{"formula": "benzene adsorbed on amorphous SiO2 with 2.1 OSiMe3 and 2.1 OH per nm²", "case": "coverage 0.69 per nm², intact", "xc": "r2SCAN+rVV10", "remark": "one small patch, and a learned potential made the glass; the surface is metastable, as it has a lower form", "q_ads (Bader, net) [e]": 0.02, "adsorbate-induced shift of the vacuum level [eV]": -0.24}
{"formula": "PF3 on Co/Si-terminated CoSi(100) with 15.4 preadsorbed Si atoms per nm²", "case": "1.17 nm² cell", "xc": "rev-vdW-DF2", "total net Bader charge summed over the adsorbate atoms [e]": -0.76, "work-function difference between the surface with and without the adsorbate [eV]": 0.50, "top harmonic vibrational frequency of the adsorbed species [cm^-1]": 760}
{"formula": "MoO2Cl2 adsorption on fluorinated monoclinic HfO2(001), bridging F coverage 7.6 nm⁻²", "case": "coverage 0.95 per nm², intact", "xc": "r2SCAN+rVV10", "remark": "partly dissociated, with a bond stretched by over 18%; one of several forms of this termination; the surface is metastable, as it has a lower form", "q_ads (Bader, net) [e]": -0.09, "adsorbate-induced shift of the vacuum level [eV]": 0.27}
{"formula": "AlH2 adsorbed on the Al-terminated Al3Ti(110) surface", "xc": "rev-vdW-DF2", "total net Bader charge summed over the adsorbate atoms [e]": -0.61, "work-function difference between the surface with and without the adsorbate, one adsorbate per 1.4 nm² [eV]": 0.17, "top harmonic vibrational frequency of the adsorbed species [cm^-1]": 1828}
{"formula": "Ti(NH3)Br adsorbate on the N/Ti-terminated TiN(100) facet", "xc": "rev-vdW-DF2", "total net Bader charge summed over the adsorbate atoms [e]": 0.37, "work-function difference between the surface with and without the adsorbate, one adsorbate per 1.07 nm² [eV]": -0.26, "top harmonic vibrational frequency of the adsorbed species [cm^-1]": 3402}
{"formula": "Ti(CH3)Cl2 adsorbate on the silicon-terminated (111) face of TiSi2 in the C54 structure", "xc": "rev-vdW-DF2", "remark": "a pose that displaces a surface atom is lower", "total net Bader charge summed over the adsorbate atoms [e]": -0.44, "work-function difference between the surface with and without the adsorbate, one adsorbate per 1.36 nm² [eV]": 0.22, "top harmonic vibrational frequency of the adsorbed species [cm^-1]": 2979}
{"formula": "HNEt2 adsorbed on Ru(0001), with a full layer of H in fcc hollows", "case": "coverage 0.99 per nm², intact", "xc": "r2SCAN+rVV10", "q_ads (Bader, net) [e]": 0.13, "ΔΦ_ads [eV]": -1.00}
{"formula": "dimethylaminosilane (DMAS) adsorbed on a bare Ta(110) slab", "case": "coverage 0.81 per nm², intact", "xc": "r2SCAN+rVV10", "remark": "at best metastable, as a reacted form is lower in r2SCAN+rVV10", "q_ads (Bader, net) [e]": -0.98, "ΔΦ_ads [eV]": -0.71}
{"formula": "SiHMe3 adsorbed on Si(100)-(2×1), with one OH and one H on each dimer, and every OH on the same side of the row", "case": "coverage 0.85 per nm², intact", "xc": "r2SCAN+rVV10", "q_ads (Bader, net) [e]": 0.00, "adsorbate-induced shift of the vacuum level [eV]": 0.09}
{"formula": "SiH2Me2 adsorbed on bare Cu(111)", "case": "coverage 1.14 per nm², intact", "xc": "r2SCAN+rVV10", "q_ads (Bader, net) [e]": -0.02, "ΔΦ_ads [eV]": -0.83}
{"formula": "SnEt4 adsorbed on hydroxylated α-Al2O3(0001), with 15.3 bridging OH per nm²", "case": "coverage 0.73 per nm², intact", "xc": "r2SCAN+rVV10", "q_ads (Bader, net) [e]": 0.00, "adsorbate-induced shift of the vacuum level [eV]": 0.00}
{"formula": "atomic Al adsorbed on Al/Rh-terminated RhAl(110)", "xc": "rev-vdW-DF2", "total net Bader charge summed over the adsorbate atoms [e]": 1.00, "work-function difference between the surface with and without the adsorbate, one adsorbate per 1.01 nm² [eV]": -0.41, "top harmonic vibrational frequency of the adsorbed species [cm^-1]": 295}
{"formula": "Hf(NEt2)4 adsorbed on W(110), with half a layer of O in threefold hollows (2×1)", "case": "coverage 0.59 per nm², intact", "xc": "r2SCAN+rVV10", "q_ads (Bader, net) [e]": 0.32, "ΔΦ_ads [eV]": -1.02}
{"formula": "RuCp2 adsorbed on bare wurtzite ZnO(10-10)", "case": "coverage 0.75 per nm², intact", "xc": "r2SCAN+rVV10", "q_ads (Bader, net) [e]": 0.17, "adsorbate-induced shift of the vacuum level [eV]": -1.13}
{"formula": "MoO2(acac) adsorbed on Mo(111)", "case": "acac: acetylacetonate", "xc": "rev-vdW-DF2", "total net Bader charge summed over the adsorbate atoms [e]": -2.41, "work-function difference between the surface with and without the adsorbate, one adsorbate per 1.55 nm² [eV]": -0.27, "top harmonic vibrational frequency of the adsorbed species [cm^-1]": 3030}
{"formula": "Ni(CH3CH(CH3)NC(CH3)NC(CH3)CH3) adsorbed on Ni-terminated δ-Ni2Si(100) (axes b < a < c)", "xc": "rev-vdW-DF2", "total net Bader charge summed over the adsorbate atoms [e]": -0.21, "work-function difference between the surface with and without the adsorbate, one adsorbate per 1.57 nm² [eV]": -1.01, "top harmonic vibrational frequency of the adsorbed species [cm^-1]": 3069}
{"formula": "CH4 adsorbate on the (110) face of fluorinated rutile TiO2, 5.2 terminal F/nm² and 5.2 bridging F/nm²", "case": "coverage 0.87 per nm², intact", "xc": "r2SCAN+rVV10", "remark": "the surface is metastable, as it has a lower form", "q_ads (Bader, net) [e]": 0.01, "adsorbate-induced shift of the vacuum level [eV]": -0.04}
{"formula": "Al(dmap)(CH3) adsorbed on Al-terminated θ-CuAl2(001)", "case": "dmap: 1-dimethylamino-2-propoxide", "xc": "rev-vdW-DF2", "total net Bader charge summed over the adsorbate atoms [e]": -0.44, "work-function difference between the surface with and without the adsorbate, one adsorbate per 1.46 nm² [eV]": -1.16, "top harmonic vibrational frequency of the adsorbed species [cm^-1]": 3051}
{"formula": "atomic B adsorbed on Pt(111)", "xc": "rev-vdW-DF2", "total net Bader charge summed over the adsorbate atoms [e]": 0.73, "work-function difference between the surface with and without the adsorbate, one adsorbate per 1.29 nm² [eV]": -0.04, "top harmonic vibrational frequency of the adsorbed species [cm^-1]": 538}
{"formula": "SiI2CH3 adsorbed on Si-terminated hexagonal MoSi2(10-11)", "xc": "rev-vdW-DF2", "remark": "the surface itself rearranges", "total net Bader charge summed over the adsorbate atoms [e]": -0.21, "work-function difference between the surface with and without the adsorbate, one adsorbate per 1.07 nm² [eV]": -0.53, "top harmonic vibrational frequency of the adsorbed species [cm^-1]": 3031}
{"formula": "BuOH adsorbed on bare β-Mo2N(001)", "case": "coverage 0.69 per nm², intact", "xc": "r2SCAN+rVV10", "remark": "the surface is metastable, as it has a lower form", "q_ads (Bader, net) [e]": -0.05, "ΔΦ_ads [eV]": -0.68}
{"formula": "AlMe2Cl adsorbed on bare Ge(111), with adatoms and rest atoms (2×2)", "case": "coverage 0.60 per nm², intact", "xc": "r2SCAN+rVV10", "q_ads (Bader, net) [e]": -0.04, "adsorbate-induced shift of the vacuum level [eV]": 0.44}
{"formula": "Ti(C2H4)CpCl2 adsorbed on Al-terminated γ-TiAl(110)", "xc": "rev-vdW-DF2", "total net Bader charge summed over the adsorbate atoms [e]": -1.78, "work-function difference between the surface with and without the adsorbate, one adsorbate per 1.83 nm² [eV]": 0.11, "top harmonic vibrational frequency of the adsorbed species [cm^-1]": 3152}
{"formula": "OH on unpassivated GaAs(110)", "case": "coverage 0.74 per nm², intact", "xc": "r2SCAN+rVV10", "q_ads (Bader, net) [e]": -0.65, "adsorbate-induced shift of the vacuum level [eV]": 0.27, "modulus of the adsorbate's Hirshfeld-projected spin magnetic moment [μ_B]": 0.01}